Computed values

DFT (r2SCAN) predicts that ZrO₂, tetragonal, S.G. P42/nmc, cation sites 6.25% Y and 6.25% Nb (epitaxially strained to the (001) plane of the polar phase at 0% biaxial strain, in its own lowest-energy orientation, single Zr₂₈Y₂Nb₂O₆₄ SQS) (remark: the same calculation in r2SCAN+rVV10 missed its lab check) has an energy relative to the polar orthorhombic Pca2_1 film of 17.4 meV per formula unit.

DFT-LDA gives polar orthorhombic (Pca21) ZrO2 (clamped to the polar phase's (111) plane at +2% biaxial strain, in its own lowest orientation) (remark: not checked against measurements) an energy relative to the polar orthorhombic Pca2_1 film of 0.0 meV per formula unit.

r²SCAN+rVV10 gives ZrO₂:Ce (Pca2₁, Ce on 6.25% of cation sites) (epitaxially strained to the (001) plane of the polar phase at -1% biaxial strain, in its own lowest-energy orientation, single Zr₃₀Ce₂O₆₄ SQS) (remark: not checked against measurements) an energy relative to the polar orthorhombic Pca2_1 film of 0.0 meV per formula unit.

DFT-LDA predicts that monoclinic (P21/c) Hf0.5Zr0.5O2 with Gd on 6.25% of the cation sites and compensating vacancies on 1.56% of the O sites (clamped to the polar phase's (001) plane at +3% biaxial strain, in its own lowest orientation, one quasi-random Hf15Zr15Gd2O63 cell) (remark: not checked against measurements) has an energy relative to the polar orthorhombic Pca2_1 film of -97.3 meV per formula unit.

r²SCAN+rVV10 predicts that the P42/nmc tetragonal modification of HfO₂ (epitaxial constraint: polar phase (101), biaxial strain +1%, orientation chosen by lowest energy for this phase) (remark: this method missed its lab check) has an energy relative to the polar orthorhombic Pca2_1 film of 76.1 meV per formula unit.

DFT (PBEsol) gives Y-doped monoclinic Hf₀.₅Zr₀.₅O₂ (P21/c) with Y on 6.25% of cation sites and charge-compensating vacancies on 1.56% of O sites (epitaxially strained to the (111) plane of the polar phase at +2% biaxial strain, in its own lowest-energy orientation, single Hf₁₅Zr₁₅Y₂O₆₃ SQS) (remark: not checked against measurements) an energy relative to the polar orthorhombic Pca2_1 film of -7.5 meV per formula unit.

HSE06 on r²SCAN+rVV10 geometries predicts that monoclinic (P21/c) Hf0.5Zr0.5O2 with Sc on 6.25% of the cation sites and compensating vacancies on 1.56% of the O sites (clamped to the polar phase's (111) plane at +1% biaxial strain, in its own lowest orientation, one quasi-random Hf15Zr15Sc2O63 cell) (remark: not checked against measurements) has an energy relative to the polar orthorhombic Pca2_1 film of 34.5 meV per formula unit.

DFT (PBEsol) predicts that ZrO₂ in the tetragonal P42/nmc structure with Mg replacing 3.12% of the cations, charge-balanced by vacancies on 1.56% of the O sites (epitaxially strained to the (111) plane of the polar phase at 0% biaxial strain, in its own lowest-energy orientation, single Zr₃₁MgO₆₃ SQS) (remark: the same calculation in r2SCAN+rVV10 missed its lab check) has an energy relative to the polar orthorhombic Pca2_1 film of 16.0 meV per formula unit.

r²SCAN+rVV10 gives antipolar orthorhombic (Pbca) HfO2 with Sr on 3.12% of the cation sites and compensating vacancies on 1.56% of the O sites (clamped to the polar phase's (001) plane at +1% biaxial strain, in its own lowest orientation, one quasi-random Hf31SrO63 cell) (remark: not checked against measurements) an energy relative to the polar orthorhombic Pca2_1 film of -24.3 meV per formula unit.

r²SCAN+rVV10 gives Al-doped monoclinic HfO₂ (P21/c) with Al on 6.25% of cation sites and charge-compensating vacancies on 1.56% of O sites (epitaxially strained to the (001) plane of the polar phase at +2% biaxial strain, in its own lowest-energy orientation, single Hf₃₀Al₂O₆₃ SQS) (remark: not checked against measurements) an energy relative to the polar orthorhombic Pca2_1 film of -72.2 meV per formula unit.

DFT (r2SCAN) gives Mg-doped monoclinic Hf₀.₅Zr₀.₅O₂ (P21/c) with Mg on 3.12% of cation sites and charge-compensating vacancies on 1.56% of O sites (epitaxially strained to the (111) plane of the polar phase at -2% biaxial strain, in its own lowest-energy orientation, single Zr₁₆Hf₁₅MgO₆₃ SQS) (remark: not checked against measurements; the monoclinic phase is strongly distorted) an energy relative to the polar orthorhombic Pca2_1 film of -4.1 meV per formula unit.

DFT-LDA predicts that Hf₀.₅Zr₀.₅O₂ in the tetragonal P42/nmc structure with Ga replacing 6.25% of the cations, charge-balanced by vacancies on 1.56% of the O sites (epitaxially strained to the (111) plane of the polar phase at +1% biaxial strain, in its own lowest-energy orientation, single Hf₁₅Zr₁₅Ga₂O₆₃ SQS) (remark: the same calculation in r2SCAN+rVV10 missed its lab check; the tetragonal cell is distorted, and is tetragonal only on average) has an energy relative to the polar orthorhombic Pca2_1 film of 4.8 meV per formula unit.

r²SCAN+rVV10 gives Hf₀.₅Zr₀.₅O₂:Ce (Pca2₁, Ce on 6.25% of cation sites) (epitaxially strained to the (111) plane of the polar phase at +3% biaxial strain, in its own lowest-energy orientation, single Hf₁₅Zr₁₅Ce₂O₆₄ SQS) (remark: not checked against measurements) an energy relative to the polar orthorhombic Pca2_1 film of 0.0 meV per formula unit.

DFT-LDA gives ZrO₂ in the tetragonal P42/nmc structure with Al replacing 6.25% of the cations, charge-balanced by vacancies on 1.56% of the O sites (epitaxially strained to the (001) plane of the polar phase at 0% biaxial strain, in its own lowest-energy orientation, single Zr₃₀Al₂O₆₃ SQS) (remark: the same calculation in r2SCAN+rVV10 missed its lab check) an energy relative to the polar orthorhombic Pca2_1 film of -6.9 meV per formula unit.

DFT (PBEsol) gives Pca2₁ ZrO₂ with 6.25% Sc on cation sites, compensated by vacancies on 1.56% of O sites (epitaxially strained to the (111) plane of the polar phase at -1% biaxial strain, in its own lowest-energy orientation, single Zr₃₀Sc₂O₆₃ SQS) (remark: not checked against measurements) an energy relative to the polar orthorhombic Pca2_1 film of -0.7 meV per formula unit.

HSE06 on r²SCAN+rVV10 geometries gives m-phase Hf₀.₅Zr₀.₅O₂ (P21/c) with a germanium content of 6.25% of all cations (epitaxially strained to the (001) plane of the polar phase at -1% biaxial strain, in its own lowest-energy orientation, single Hf₁₅Zr₁₅Ge₂O₆₄ SQS) (remark: not checked against measurements) an energy relative to the polar orthorhombic Pca2_1 film of -44.3 meV per formula unit.

DFT (r2SCAN) gives Gd-doped monoclinic ZrO₂ (P21/c) with Gd on 6.25% of cation sites and charge-compensating vacancies on 1.56% of O sites (epitaxially strained to the (001) plane of the polar phase at +1% biaxial strain, in its own lowest-energy orientation, single Zr₃₀Gd₂O₆₃ SQS) (remark: not checked against measurements) an energy relative to the polar orthorhombic Pca2_1 film of -35.0 meV per formula unit.

DFT-LDA gives monoclinic (P21/c) Hf0.5Zr0.5O2 (clamped to the polar phase's (001) plane at -1% biaxial strain, in its own lowest orientation, one quasi-random Hf16Zr16O64 cell) (remark: not checked against measurements) an energy relative to the polar orthorhombic Pca2_1 film of -36.1 meV per formula unit.

r²SCAN+rVV10 gives ZrO₂ in the tetragonal P42/nmc structure with Ca replacing 3.12% of the cations, charge-balanced by vacancies on 1.56% of the O sites (epitaxially strained to the (001) plane of the polar phase at -3% biaxial strain, in its own lowest-energy orientation, single Zr₃₁CaO₆₃ SQS) (remark: this method missed its lab check) an energy relative to the polar orthorhombic Pca2_1 film of -19.8 meV per formula unit.

r²SCAN+rVV10 gives antipolar orthorhombic (Pbca) ZrO2 with Si on 6.25% of the cation sites (clamped to the polar phase's (111) plane at +1% biaxial strain, in its own lowest orientation, one quasi-random Zr30Si2O64 cell) (remark: not checked against measurements; the polar phase is strongly distorted) an energy relative to the polar orthorhombic Pca2_1 film of 38.8 meV per formula unit.

DFT (r2SCAN) gives Ca-doped antipolar orthorhombic Pbca Hf₀.₅Zr₀.₅O₂ with 3.12% Ca on the cation sites and 1.56% charge-compensating O vacancies on the O sites (epitaxially strained to the (001) plane of the polar phase at 0% biaxial strain, in its own lowest-energy orientation, single Zr₁₆Hf₁₅CaO₆₃ SQS) (remark: not checked against measurements) an energy relative to the polar orthorhombic Pca2_1 film of -10.1 meV per formula unit.

DFT-LDA gives Sc-doped antipolar orthorhombic Pbca HfO₂ with 6.25% Sc on the cation sites and 1.56% charge-compensating O vacancies on the O sites (epitaxially strained to the (001) plane of the polar phase at -3% biaxial strain, in its own lowest-energy orientation, single Hf₃₀Sc₂O₆₃ SQS) (remark: not checked against measurements) an energy relative to the polar orthorhombic Pca2_1 film of -90.4 meV per formula unit.

HSE06 on r²SCAN+rVV10 geometries predicts that polar orthorhombic (Pca21) HfO2 with uncompensated vacancies on 1.56% of the O sites (clamped to the polar phase's (001) plane at -2% biaxial strain, in its own lowest orientation, Hf32O63 cell) (remark: not checked against measurements) has an energy relative to the polar orthorhombic Pca2_1 film of -33.4 meV per formula unit.

DFT (PBEsol) predicts that Hf₀.₅Zr₀.₅O₂ + 6.25 at.% Si (cation basis), orthorhombic Pbca, antipolar (epitaxially strained to the (111) plane of the polar phase at -2% biaxial strain, in its own lowest-energy orientation, single Hf₁₅Zr₁₅Si₂O₆₄ SQS) (remark: not checked against measurements) has an energy relative to the polar orthorhombic Pca2_1 film of 4.7 meV per formula unit.